Calculations on an In atom (bonded to 4 O and 1 H; to 5 O without the defect; 1.90 Å from the defect) at an O vacancy holding one H (charge +1; as H on metal; the missing O was bonded to 1 In, 1 Ga and 1 Zn; nearest metals In at 2.1 Å, Zn at 2.4 Å, Ga at 3.3 Å, In at 3.5 Å and Zn at 3.7 Å) in amorphous InGaZnO4 of low density (5.24 g/cm³) with DFT (r2SCAN) (remark: such values missed their lab check, which had only other elements; a learned potential made the glass; includes a lasting rearrangement of the glass; the sign means little, as η is near 1) yield a ¹¹⁵In NQCC (C_Q) of -205 MHz and a η (EFG) of 0.90.